{"compound": "crystalline NbW on amorphous ZrO2, with 2 O/nm² at the interface", "method": "r²SCAN", "remark": "a learned potential made the glass", "work function of the parted electrode [eV]": 4.618, "unrelaxed work of separation [J/m²]": 3.816}
{"compound": "crystalline V3Mo on amorphous ZrO2 with 4.5 O/nm² between them", "method": "r²SCAN", "remark": "a learned potential made the glass", "work function of the parted electrode [eV]": 5.132, "unrelaxed work of separation [J/m²]": 3.576}
{"compound": "Fe3Mo on amorphous Al2O3", "method": "r²SCAN", "remark": "a learned potential made the glass", "work function of the parted electrode [eV]": 4.046, "unrelaxed work of separation [J/m²]": 2.214}
{"compound": "Ti3Ni on amorphous ZrO2", "method": "r²SCAN", "remark": "a learned potential made the glass", "work function of the parted electrode [eV]": 3.616, "unrelaxed work of separation [J/m²]": 4.443}